Computed values

Calculations on CoSi thermal ALD (Co(acac)2 → SiH4) on Co/Si-terminated CoSi(100) (doses: 10 Pa for 2 s then 100 Pa for 10 s, with 5 s purges, acac: acetylacetonate) with a mean-field microkinetic model on rev-vdW-DF2 (worse than guessing on published processes) (remark: this model missed its lab check; growth from the precursor alone may be false; the model has no sink for the precursor's carbon, so any that stays limits growth; no growth of CoSi, with solid SiO2 favoured; that may be false, as this functional puts deposition too far uphill; not yet steady) yield a net areal density of Co atoms added per cycle at 100 °C of 0.0057 atoms/nm², a net areal density of Si atoms added per cycle at 100 °C of 0.011 atoms/nm², a net areal density of Co atoms added per cycle at 300 °C of 0.00 atoms/nm², a net areal density of Si atoms added per cycle at 300 °C of 0.0073 atoms/nm², a net areal density of Co atoms added per cycle at 400 °C of 0.019 atoms/nm² and a net areal density of Si atoms added per cycle at 400 °C of 0.038 atoms/nm².

Calculations on thermal ALD of CoSi2 on Si-terminated CoSi2(111) from Co(acac)3, then SiH3Cl (doses: 10 Pa for 2 s then 100 Pa for 10 s, with 5 s purges, acac: acetylacetonate) with a mean-field microkinetic model on optB88-vdW//rev-vdW-DF2 (worse than guessing on published processes) (remark: this model missed its lab check; growth from the precursor alone may be false; the model has no sink for the precursor's carbon, so any that stays limits growth; no growth of CoSi2, with solid SiO2 favoured; that may be false, as this functional puts deposition too far uphill; not yet steady) yield a net areal density of Co atoms added per cycle at 100 °C of 0.00 atoms/nm², a net areal density of Si atoms added per cycle at 100 °C of 0.00 atoms/nm², a net areal density of Co atoms added per cycle at 300 °C of 0.012 atoms/nm², a net areal density of Si atoms added per cycle at 300 °C of 0.024 atoms/nm², a net areal density of Co atoms added per cycle at 400 °C of 0.0057 atoms/nm² and a net areal density of Si atoms added per cycle at 400 °C of 0.011 atoms/nm².